KLaSn2O6 [P4/mmm], uniaxial strain ∥ [001]: -2% by CHGNet 0.3.0+D3(BJ) (machine-learned potential) → volume 13.5 A^3/atom
TaNb5N6 [P-62m], -1.6% isotropic strain within the (0001) plane by PBEsol → volume 10.2 A^3/atom
ZrTi2V2N5 [Immm], +1% biaxial strain in the (001) plane by SevenNet-l3i5 (machine-learned potential) → volume 9.8 A^3/atom
Ba3B2As4 [P212121], at 8 GPa by r2SCAN → volume 26.1 A^3/atom